DFT results

Q: What does r2SCAN+rVV10 give for Al2Cl6 adsorbate on the clean (111) surface of copper (molecular adsorption, coverage 1.14 nm⁻²) (remark: partly dissociated, with a bond stretched by over 18%; at best metastable, as a reacted form is lower in r2SCAN+rVV10)?
A: The length of the shortest adsorbate-to-surface Al-Cu bond is 2.50 angstrom, the length of the shortest adsorbate-to-surface Cl-Cu bond is 2.53 angstrom and the largest Al-Cl bond length change, adsorbed minus free molecule is 3.245 angstrom.